Calculated properties

We ran r2SCAN meta-GGA on zirconium(IV) nitride in I4132 and found that its incompressibility is 190 GPa. Experimentally, Zr3N4 (cubic (c-Zr3N4), I-43d) has a bulk modulus of 219 GPa.

We ran r2SCAN meta-GGA on Li2ZrTeO6 in R3 and found that its incompressibility is 134 GPa.

When ZnInGa2As3Te in Pmn21 is calculated with r2SCAN+rVV10, the incompressibility is 64 GPa.

When vanadium telluride (V9Te8) in P3m1 is calculated with r2SCAN meta-GGA, the incompressibility is 65 GPa.

When Ge7As5 in C2/m is calculated with r2SCAN meta-GGA, the incompressibility is 19 GPa.

We ran r2SCAN meta-GGA on silicon carbide in Pnma and found that its incompressibility is 224 GPa. As measured, SiC (phase not stated) has a bulk modulus of 221.14 GPa (ceramic, 298 K, hot-pressed).

We ran r2SCAN+rVV10 on barium gallium selenide (BaGa2Se4) in I422 and found that its incompressibility is 33 GPa.

We ran r2SCAN meta-GGA on Zr4Mo3C2N2 in I4/mmm and found that its incompressibility is 247 GPa.

When magnesium beryllium oxide (MgBeO2) in I-42d is calculated with r2SCAN meta-GGA, the incompressibility is 164 GPa.

We ran r2SCAN+rVV10 on Mg7MoInSn7Sb16 in P1 and found that its incompressibility is 43 GPa.

We ran r2SCAN+rVV10 on LaCd3PSe3 in R3m and found that its incompressibility is 58 GPa.

We ran r2SCAN meta-GGA on MoGeSi in P4/nmm and found that its incompressibility is 185 GPa.

When platinum titanium oxide (PtTi15O32) in Fmmm is calculated with r2SCAN meta-GGA, the incompressibility is 235 GPa.

We ran r2SCAN meta-GGA on the Pt-In-Sn compound Pt2In3Sn in Pn-3m and found that its incompressibility is 110 GPa.

When niobium carbide (Nb7C6) in R-3 is calculated with DFT (PBEsol), the incompressibility is 262 GPa.

We ran r2SCAN meta-GGA on orthorhombic perovskite silver niobate in Pbcm and found that its incompressibility is 147 GPa.

When magnesium orthotellurate in Pna21 is calculated with r2SCAN meta-GGA, the incompressibility is 135 GPa.

We ran r2SCAN+rVV10 on Ag2CuAl2V3O12 in C2/c and found that its incompressibility is 122 GPa.

When the La-Cu compound LaCu3 in Immm is calculated with r2SCAN+rVV10, the incompressibility is 91 GPa.

When Zr3TiIn4Si6Te2 in Amm2 is calculated with r2SCAN meta-GGA, the incompressibility is 55 GPa.

We ran r2SCAN meta-GGA on Hf5Ta3N12 in I213 and found that its incompressibility is 254 GPa.

We ran r2SCAN meta-GGA on the Ru-Ir-Cu compound Ru2Ir2Cu in P-3m1 and found that its incompressibility is 306 GPa.

When the Mn-Ni compound MnNi in I41/amd is calculated with r2SCAN meta-GGA, the incompressibility is 147 GPa.

When magnesium vanadium fluoride (MgV2F12) in P-3 is calculated with r2SCAN+U+rVV10, the incompressibility is 22 GPa.